{"formula": "NbWS2Se2", "sg": "P-6m2", "case": "neutral Se-on-W antisite, 24-atom cell", "xc": "PBE+D3(BJ)", "DOS near EF (about ±0.4 eV) [states/eV per atom]": 0.515}